Calculated properties

NiCu2In (No. 123) by DFT-LDA → lowest optical phonon frequency at Γ (imaginary shown as negative) 126.1 cm^-1
InGaP2 (No. 156) by DFT (PBEsol) → lowest optical phonon frequency at Γ (imaginary shown as negative) 60.57 cm^-1, lattice thermal conductivity (κ_xx + κ_yy + κ_zz)/3 at 300 K 40.86 W/(m·K), κ_L (⊥ c, 300 K) 42.49 W/(m·K), phonon thermal conductivity along the c-axis at 300 K 37.60 W/(m·K), lattice thermal conductivity (κ_xx + κ_yy + κ_zz)/3 at 300 K with one isotope per element 41.99 W/(m·K)